Within r2SCAN+U, KNaMnO2 (space group C2/m) is found to have a density of 2.82 g/cm³ and an energy above competing phases of 21 meV/atom. Hf2VAl3 (space group #194) was studied in r²SCAN, where its energy of formation equals -0.46 eV/atom. Within r²SCAN, the (211) face of CsCl-type CaPd is found to have a surface energy of 0.80 J/m2. Within r²SCAN, the (170) face of Nb6Si5 (space group #72) is found to have a work function of 4.23 eV. Within LDA, AlSiP3 (space group #62) is found to have a reflectance at 58.4 nm by TDDFT of 10.7 %, a reflectance at 30.4 nm by TDDFT of 0.25 %, a depth of absorption at 58.4 nm by TDDFT of 40.6 nm and a depth of absorption at 30.4 nm by TDDFT of 259.7 nm. Within r²SCAN, verbeekite (PdSe2) is found to have a net moment of 0.00 μB/atom. Within r²SCAN, Pt3GaB (space group #155) is found to have a phonon-limited resistivity at 300 K of 51.5 μΩ cm. Within r²SCAN, Ag5InSn (space group C2/c) is found to have a volume of 19.2 Å³/atom. LaAu3Si2 (space group #63) was studied in r²SCAN, where its density equals 11.28 g/cm³, its energy above competing phases equals 0 meV/atom, its cohesive energy equals 4.52 eV/atom and its states at Fermi level equals 0.34 per eV per atom. Within r²SCAN, AgCdAlTe3 (space group #9) is found to have a calculated band gap of 1.04 eV. The (101) face of CePtSi2 (space group #63) was studied in r²SCAN, where its surface energy equals 1.39 J/m2. ScSn2 (space group #141) was studied in the Boltzmann equation for a metal (on r2SCAN's electron-phonon coupling, with PBEsol's spin-orbit correction), where its mean free path of electrons at 300 K in r2SCAN, with any correction for spin-orbit coupling equals 5.8 nm, its phonon-limited resistivity at 300 K equals 33.24 μΩ cm, its resistivity at 300 K of a square wire 8 nm wide in r2SCAN, with any correction for spin-orbit coupling equals 42.3 μΩ cm, its Drude lifetime of the electrons at 300 K in r2SCAN, with any correction for spin-orbit coupling equals 8.3 fs, its ratio of the highest to the lowest resistivity by direction in r2SCAN, with any correction for spin-orbit coupling equals 2.85 and its phonon-limited resistivity at 300 K along the best direction in r2SCAN, with any correction for spin-orbit coupling equals 26.05 μΩ cm. Within PBEsol, from the optical spectrum, Sr2Au3As (space group #69) (wavelength: 1550, thickness: 10) is found to have a plasma energy of the free electrons of 3.13 eV. CdI2-type SiS2 (space group P-3m1) was studied in AMSET without the carriers' screening of phonons (r2SCAN's bands fitted to HSE06's, with spin-orbit coupling), where its mobility with 10¹⁹ holes per cm³ at 600 K by AMSET equals 12 cm²/(V s). Within r²SCAN, HfMoAl6 (space group #123) is found to have a shear modulus of 98 GPa and a Young's modulus of 236 GPa. Ba3CdNb2O9 (space group P-3m1) was studied in r²SCAN, where its calculated band gap equals 3.50 eV.